r2SCAN on HSE06 geometries predicts that the complex formed by a substitutional F impurity at the O site and a substitutional Nb impurity at the Hf site in monoclinic hafnium oxide (charge 0, spin 1, on the O site with 3 Hf at a mean 2.08 Å, about C1 symmetry) has a total spin-up minus spin-down population of the F atoms of 0.06 electrons, a total spin-up minus spin-down population of the Hf atoms of 0.10 electrons, a total spin-up minus spin-down population of the Nb atoms of 1.47 electrons and a total spin-up minus spin-down population of the O atoms of 0.38 electrons.